| crystal | system | theory | dipole moment at R = 0.3 Å [D] | dipole moment at R = 0.35 Å [D] | dipole moment at R = 0.4 Å [D] | dipole moment at R = 0.45 Å [D] | dipole moment at R = 0.5 Å [D] | dipole moment at R = 0.6 Å [D] |
|---|---|---|---|---|---|---|---|---|
| an isolated pair of neutral Ti and Hf atoms | lowest electronic state found, positive if the Hf end is positive | scalar-relativistic r²SCAN | -1.85 | 0.78 | 1.14 | 0.81 | 0.60 | 0.40 |